Simulation summary

| Crystal | Case | Theory | Remark | Result |
|---|---|---|---|---|
| gas-phase reaction AlH3(NEtMe2) + H2O → AlH2(OH)(NEtMe2) + H2 | - | CCSD(T)//PBE0-D3(BJ) | not checked against measurements | ΔH_298K for the reaction -123.2 kJ/mol |
| gas-phase reaction Si(CH3)2(N(CH3)2)2 + SiH(OSiH3)3 → Si(CH3)2(N(CH3)2)(Si(OSiH3)3) + HN(CH3)2 | second reactant: a molecular model of a hydride; surface modeled: silica | ωB97M-V//ωB97X-D3(BJ) | not checked against measurements | 298 K reaction enthalpy 81.3 kJ/mol; Gibbs free energy of the products relative to the reactants at 100 °C and 1 bar 82.1 kJ/mol; Gibbs free energy of the products relative to the reactants at 200 °C and 1 bar 82.1 kJ/mol; Gibbs free energy of the products relative to the reactants at 300 °C and 1 bar 82.1 kJ/mol; Gibbs free energy of the products relative to the reactants at 400 °C and 1 bar 82.0 kJ/mol |
| gas-phase ligand exchange Ir(MeCp)(chd) + Al(CH3)3 → Ir(CH3)(chd) + Al(MeCp)(CH3)2 | chd: 1,3-cyclohexadiene | r²SCAN-D4//ωB97X-D3(BJ) | not checked against measurements | 298 K reaction enthalpy 161.6 kJ/mol |
| gas-phase ligand exchange Ru(EtCp)(dmpd) + AlH3 → RuH(EtCp) + AlH2(dmpd) | dmpd: 2,4-dimethylpentadienyl | PBE0-D3(BJ)//ωB97X-D3(BJ) | not checked against measurements | 298 K reaction enthalpy 224.5 kJ/mol |
| gas-phase ligand exchange between AlF$_{3}$ and Si$_{2}$H$_{6}$ to form AlHF$_{2}$ and SiH$_{3}$SiH$_{2}$F | - | PW6B95-D3(BJ)//ωB97X-D3(BJ) | not checked against measurements | 298 K reaction enthalpy 47.1 kJ/mol |
| gas-phase reaction Ru(EtCp)(dmpd) + Si(OH)4 → Ru(OSi(OH)3)(EtCp) + Hdmpd | second reactant: a molecular model of a silanol, in a model with no Si-H; surface modeled: silica; Hdmpd: 2,4-dimethyl-1,3-pentadiene, dmpd: 2,4-dimethylpentadienyl | PW6B95-D3(BJ)//ωB97X-D3(BJ) | not checked against measurements; the new group bends back onto the metal, which a surface may not allow | 298 K reaction enthalpy 140.0 kJ/mol |
| gas-phase reaction CH3C(O)OH + SiF(OSiH3)3 → HF + Si(OSiH3)3(OC(O)(CH3)) | second reactant: a molecular model of a fluoride; surface modeled: silica | PW6B95-D3(BJ)//ωB97X-D3(BJ) | not checked against measurements | 298 K reaction enthalpy 36.9 kJ/mol |
| gas-phase reaction NiI2 → NiI + I | - | CCSD(T)//PBE0-D3(BJ) | not checked against measurements; the program warned about an electronic state; spin-orbit coupling is treated only roughly | ΔH_298K of reaction 221.8 kJ/mol |